Calculated properties

Zn2P2Se6 [R-3] / r2SCAN / electron DOS mass: 0.25 m₀ / m*_e along the lightest axis: 0.15 m₀ / m*_e along the heaviest axis: 0.75 m₀ / energy of the next band above the CBM at the same k-point, relative to the CBM: 0.75 eV / hole DOS mass: 3.39 m₀ / lowest hole effective mass in any crystal direction: 0.50 m₀